Calculations on the reaction AlMe3 → AlMe2* + Me* (AlMe3 = trimethylaluminium) at a full inhibitor layer of aniline (bound by aniline → C6H6N* + ½ H2; 1.9 per nm²) on clean (0001) facet of Ru (1.57 nm² surface unit cell) with optB88-vdW//r2SCAN+rVV10 (remark: not checked against measurements) yield an energy of the adsorbed products relative to the separated reactants of -1.33 eV.

Calculations on the reaction Mo(CH<sub>3</sub>)F<sub>5</sub>* + H* → MoF<sub>5</sub>* + CH<sub>4</sub>* on the Mo(111) surface with optB88-vdW//rev-vdW-DF2 (remark: this method puts whole depositions too far uphill) yield a reaction energy at infinite separation of the adsorbed species of -0.57 eV.

Calculations on the reaction O-H* + Ru(EtCp)2 → O-Ru(EtCp)* + EtCpH (Ru(EtCp)2 = bis(ethylcyclopentadienyl)ruthenium) at a full inhibitor layer of (dimethylamino)trimethylsilane (bound by SiMe3(NMe2) + H* → SiC3H9* + C2H7N; 2.5 per nm²), less one molecule per cell, on alpha-cristobalite SiO<sub>2</sub>(101) with 4.9 surface hydroxyls per nm² present as single silanols (1.63 nm² surface unit cell) with optB88-vdW//r2SCAN+rVV10 (remark: not checked against measurements) yield an energy of the adsorbed products relative to the separated reactants of 0.25 eV.